DFT results

Within GGA-PBEsol, wurtzite-structure GaN containing 12.5 at.% zinc and 12.5 at.% germanium relative to total cations (cell and ions relaxed to zero stress, single Ga36Zn6Ge6N48 SQS cell) (remark: not checked against measurements) is found to have a longitudinal sound speed along c at open circuit of 7.76 km/s.